HSE06 gives a random alloy of BaSrCuO$_{3}$ [Immm] a calculated band-gap energy of 2.78 eV. HSE06 predicts that a substitutional Mo impurity at the W site adjacent to a substitutional Cl impurity at the S site (MoW–ClS) in 2H-WS$_{2}$ [P6$_{3}$/mmc] has an E$_{b}$ (p-type limit, E$_{F}$ = E$_{v}$, > 0 is attractive) of 0.06 eV, an E$_{b}$ (E$_{F}$ = E$_{v}$ + E$_{g}$/2, > 0 is attractive) of 0.06 eV, an E$_{b}$ (n-type limit, E$_{F}$ = E$_{c}$, > 0 is attractive) of 0.35 eV and an E$_{b}$ (neutral pair from neutral constituents, > 0 is attractive) of 0.35 eV. r2SCAN+U gives a MnInGaF$_{6}$(2$\bar{1}$$\bar{1}$4) slab [P312] (F termination above MnInGaF$_{4}$) a surface relaxation Δz of the outer F atoms (relative to the slab center, outward positive) of -0.02 Å. r2SCAN with HSE06 band edges gives a native Al interstitial (Al$_{i}$) in ScAlO$_{3}$ perovskite (in the growth that favours it most) (remark: further charges may be stable) a defect formation energy at mid-gap of 3.21 eV. r2SCAN+rVV10 gives a CoC$_{4}$N$_{2}$H$_{4}$Cl$_{2}$(021) slab [Cmmm] (2 H termination above C$_{2}$Cl) a surface relaxation Δz of the outer H atoms (relative to the slab center, outward positive) of -0.23 Å. HSE06 predicts that a substitutional Sn impurity at the In site (SnIn) in In$_{4}$As$_{3}$P [P$\bar{4}$3m] has a charge-state transition level (+/0) referenced to the VBM of 0.65 eV and a donor ionization energy (+/0) of 0.00 eV. r2SCAN+rVV10 gives a neutral C vacancy defect (VC) in C$_{3}$H$_{5}$NO$_{2}$SZn [P2$_{1}$2$_{1}$2$_{1}$] (site 4a at 0.16 0.74 0.85, C-rich) a change in total magnetization of 0.0 μB. r2SCAN gives a SrMg$_{4}$Au(001) slab [Pmma] (Sr termination above 2 Mg) a surface relaxation Δz of the outer Sr atoms (relative to the slab center, outward positive) of -0.07 Å. r2SCAN predicts that an Y$_{2}$CuGa$_{2}$(20$\bar{1}$) slab [C2/m] (Y termination above YGa) has a surface relaxation Δz of the outer Y atoms (relative to the slab center, outward positive) of -0.08 Å. r2SCAN gives a tetragonal spinel LiZnNbO$_{4}$(100) slab (a half-occupied layer of Li termination above 2 O) a surface relaxation Δz of the outer Li atoms (relative to the slab center, outward positive) of -0.08 Å. HSE06 gives a random alloy of Ni$_{x}$Cu$_{1-x}$WO$_{4}$ (x = 0.125) [P2/c] (remark: The cell didn't keep the structure that is given, since it was strained by 6%, so its values are those of a distorted form) a calculated band-gap energy of 3.17 eV. r2SCAN predicts that a Ca$_{2}$NBr(10$\bar{1}$4) slab [R$\bar{3}$m] (Ca termination above NBr) has a surface energy γ of 0.50 J/m^2. r2SCAN predicts that La14MgIn [P4/mmm] has a La–In nearest-neighbor distance of 3.63 Å, a distance between nearest lanthanum atoms of 3.64 Å and a La–Mg nearest-neighbor distance of 3.65 Å. r2SCAN predicts that an anti-ThCr2Si2-type La$_{2}$BiO$_{2}$(103) slab (O termination above La$_{2}$Bi) has a surface relaxation Δz of the outer O atoms (relative to the slab center, outward positive) of -0.01 Å. r2SCAN+rVV10 with HSE06 band edges gives a substitutional N impurity at the Se site (NSe) in Ba$_{2}$P$_{2}$Se$_{6}$ [P2$_{1}$/c] (site 4e at 0.15 0.2 0.96) a charge-state transition level (+/0) referenced to the VBM of 0.24 eV, a donor ionization energy (+/0) of 2.89 eV, an acceptor ionization energy (0/-) of 0.90 eV and a charge-state transition level (0/-) under the CBM of 2.23 eV. r2SCAN+rVV10 predicts that a random alloy of Ge0.95Cd0.05Se [Pnma] has a mixing energy per atom (ΔE$_{mix}$) of 10.8 meV/atom, an interaction parameter Ω of 0.456 eV per shared site, a theoretical density of 5.38 g/cm^3 and a (V − V$_{Vegard}$)/V$_{Vegard}$ of -1.1 %. r2SCAN+rVV10 gives a random alloy of Pb$_{x}$Sn$_{1-x}$O (x = 0.25) [P4/nmm] an average lead–oxygen nearest-neighbour (NN) separation of 2.35 Å and an average tin–oxygen nearest-neighbour (NN) separation of 2.21 Å. r2SCAN gives migration of the Au interstitial in AlAs (+1 charge state) an energy barrier for migration in three dimensions of 0.22 eV. r2SCAN gives a VFe$_{2}$B$_{4}$(001) slab [Immm] (Fe termination above B) a WF of 4.24 eV. r2SCAN gives a BaPt$_{2}$Sn$_{2}$(100) slab [P2$_{1}$/m] (Sn termination above Pt) a surface relaxation Δz of the outer Sn atoms (relative to the slab center, outward positive) of 0.07 Å. r2SCAN predicts that a random alloy of In$_{x}$Ga$_{1-x}$N (x = 0.5) [P6$_{3}$mc] has a cell volume per atom of 13.3 Å³/atom. r2SCAN gives an alpha-Bi$_{2}$Mo$_{3}$O$_{12}$(001) slab (O termination above Bi (out of BiO), O (out of BiO), O, MoO$_{2}$ and O, from the bulk band edges) an electron affinity χ of 4.21 eV. r2SCAN gives a Ti$_{2}$CrPt(001) slab [P4/mmm] (Pt termination above Ti) a WF of 4.62 eV. r2SCAN+rVV10 predicts that a Cu$_{2}$CdSnTe$_{3}$S(11$\bar{1}$) slab [Cm] (a half-occupied layer of Cd termination above Te, from the bulk band edges) has an electron affinity χ of 4.17 eV.